Calculated properties

compound, symmetry, system, functional, Voronoi spin population of the atom [electrons]
monoclinic hafnia, P2₁/c, "Si_Hf-Cuᵢ complex, charge +2, spin 1/2, about C1 symmetry, nucleus: Hf with 7 O at 2.08 to 2.21 Å and 1 Cu at 2.74 Å, 2.74 Å from the atom with the most spin", DD-PBE0 on HSE06 geometries, -0.004
4H-silicon carbide, -, "Pt_Si, 4H polytype, charge -1, spin 3/2, on the hexagonal site of Si, about C3v symmetry, nucleus: Si with 4 C at 1.87 to 1.89 Å, 6.19 Å from the atom with the most spin, mean of 3 alike", PBEsol on HSE06 geometries, 0.005